Computed values

Crystal; Space group; System; Functional; Work function [eV]
tetragonal GaCuSrN; No. 129; (100) surface, 15.0-Å-thick slab; HSE06 hybrid DFT; 2.68
tetragonal PtRh2Ru; No. 119; (100) surface, 9.5-Å-thick slab; HSE06 hybrid DFT; 5.26
hexagonal IrLaSb; No. 189; (10-10) surface, 6.5-Å-thick slab; r2SCAN meta-GGA; 2.49
CeCoGe3; -; (100) film, about 11 Å thick, with Y for the outermost Ce; DFT (PBEsol); 4.22